Calculated properties

1. Y4TiN5 (I4/mmm, No. 139): r2SCAN meta-GGA V/N 13.7 Å^3/atom
2. MgBeSi2P4 (I-4, No. 82): Boltzmann equation in r²SCAN+rVV10 proportion of κL due to wave-like phonon tunnelling at 300 K (Boltzmann equation, r2SCAN) 0.24 %, ratio of κL in the most conductive direction to that in the least conductive at 300 K (Boltzmann transport, r²SCAN) 1.01, smallest eigenvalue of the κL tensor at 300 K (r2SCAN-BTE) 36.31 W/m·K, average frequency-normalised phonon linewidth at 300 K (Boltzmann transport, r2SCAN) 0.41 %, direction-averaged lattice contribution to the thermal conductivity at 300 K from Boltzmann transport theory at the r2SCAN level 36.47 W/m·K
3. SbAsSe3 (P21/c, No. 14), temperature: 300: r²SCAN+rVV10 κL along c at 300 K (r2SCAN-BTE) 2.61 W/m·K
4. RbHg2In4(321) surface (I4/mmm, No. 139): r²SCAN+rVV10 work function φ 3.11 eV
5. titanium dioxide (P21/m, No. 11): r2SCAN meta-GGA magnetization M 0.00 Bohr magnetons per atom
6. K2NaTiOF5 (I4, No. 79): r2SCAN meta-GGA V/N 14.3 Å^3/atom
7. PdTeBr2(001) surface (P-1, No. 2): r²SCAN+rVV10 E_surf 0.16 J/m²
8. stannite-type copper magnesium tin sulfide(001) surface: r²SCAN+rVV10 ionization potential (IP) 5.16 eV
9. CdIn2GeP4 (I-42m, No. 121): HSE06 hybrid DFT minimum vertical separation between the two lowest conduction bands near the CBM (HSE06, up to 5 eV) 0.56 eV
10. ullmannite-type NiSbSe: r²SCAN+rVV10 bulk modulus K 101 GPa
11. Sr14Nb6O29 (P1): HSE06 hybrid DFT theoretical direct gap Eg^dir 4.93 eV
12. CrTiN2 (R-3m, No. 166): r²SCAN+U ρ_calc 5.71 g/cm3, energy relative to the most stable decomposition products 23 meV/atom, DOS at the Fermi level 0.25 per eV per atom
13. CuIn5S8 thiospinel(100) surface: r2SCAN meta-GGA E_surf 0.34 J/m²
14. B2 cadmium oxide: r²SCAN, from the Fermi surface ⟨ħω_p⟩ 1.11 eV
15. Ca2AgTaO6 (P21/m): r2SCAN meta-GGA E_form -2.50 eV atom⁻¹
16. BaCuScS3 (Cmcm): HSE06 hybrid DFT magnetization M 0.00 Bohr magnetons per atom
17. Th5CSb3(11-20) surface (P63/mcm, No. 193): r2SCAN meta-GGA E_surf 1.06 J/m²
18. GaAl2P3 (Cc, No. 9): Boltzmann equation in the hybrid HSE06 anisotropy factor κ_lat(max)/κ_lat(min) at T = 300 K from the BTE with the HSE06 hybrid functional 1.18, smallest eigenvalue of κ_lat (HSE06, phonon BTE, T = 300 K) 36.27 W/m·K, mean relative phonon linewidth at 300 K (HSE06) 0.4 %, mean phonon thermal conductivity at 300 K from Boltzmann transport with the HSE06 hybrid functional 39.91 W/m·K
19. ordered GaSe0.75S0.25 (P63mc, No. 186), carriers: electrons: HSE06 with spin-orbit coupling where it matters, over all directions conduction-band effective mass 0.42 m0
20. Ag2TeSe2 (Cmc21, No. 36): r²SCAN+rVV10 E_form 0.04 eV atom⁻¹
21. GaAlTe3 (Cc, No. 9): r2SCAN meta-GGA V/N 32.3 Å^3/atom
22. Ga2SnTe (I-42d, No. 122): r²SCAN+rVV10 bulk modulus K 47 GPa
23. orthorhombic chromium vanadate (Cmcm, No. 63), temperature: 300: Boltzmann equation in the hybrid HSE06 (remark: without scattering by spins) mean phonon thermal conductivity at 300 K from Boltzmann transport with the HSE06 hybrid functional 28.35 W/m·K, smallest eigenvalue of κ_lat (HSE06, phonon BTE, T = 300 K) 26.73 W/m·K, anisotropy factor κ_lat(max)/κ_lat(min) at T = 300 K from the BTE with the HSE06 hybrid functional 1.12
24. LaIrPdGe2 (P4/nmm, No. 129): r2SCAN meta-GGA V/N 19.2 Å^3/atom